When CoTlSbCl₆ [P312, no. 149] is calculated with DFT-HSE06, the calculated band gap Eg is 3.21 eV.